Simulation summary

According to r²SCAN+rVV10, a free-standing (101) film of 5 cation layers cut from tetragonal (P42/nmc) ZrO2 (indexed on a 3.6 × 3.6 × 5.2 Å cell, with 5 H2O taken up on each face per 45 Å² cell) (remark: not checked against measurements; some molecules are loosely bound and turn easily; sensitive to the arrangement of H) has a magnitude of the vacuum-level offset between the two faces of 1.21 eV and an ionization energy shift with respect to the bare film (referenced to the bulk band edge, average of both faces) of -1.60 eV.
At the r²SCAN on r²SCAN+rVV10 geometries level, a slab model of the orthorhombic Pca21 HfO2 (110) surface (free-standing, 8 cation layers) (polar along c, each face carrying 1 HF per 36 Å² surface cell) (remark: not checked against measurements; sensitive to the arrangement of H) shows a magnitude of the vacuum-level offset between the two faces of 0.00 eV.